an intermediate in the gas-phase exchange of ligands between B(CH3)3 and Zn(C2H5)2 to give B(CH2CH3)(CH3)2 and Zn(C2H5)(CH3) (S = 0, new bonds formed and old bonds not yet broken) was studied in PBE0-D3(BJ)//ωB97X-D3(BJ) (remark: not checked against measurements), where its relative enthalpy ΔH at 298 K (isolated reactants taken as zero) equals -6.9 kJ mol⁻¹. Within a collision-limit estimate on CCSD(T)//PBE0-D3(BJ), the gas-phase reaction Hf(OMe)3(OSiMe3) → Hf(OMe)3 + OSiMe3 (remark: not checked against measurements) is found to have an upper-limit estimate of log10(k∞ / s⁻¹) at T = 200 °C of -42.8, an upper-limit estimate of log10(k∞ / s⁻¹) at T = 300 °C of -31.6 and an upper-limit estimate of log10(k∞ / s⁻¹) at T = 400 °C of -23.6.